{"formula": "Ga₉Co₃Gd₂", "sg": "No. 63", "xc": "PBE+U", "atomic volume [Å³ per atom]": 16.1}
{"formula": "MnCo₃Fe₄", "sg": "No. 229", "xc": "DFT (LDA)", "total magnetic moment per atom [Bohr magnetons per atom]": 2.10}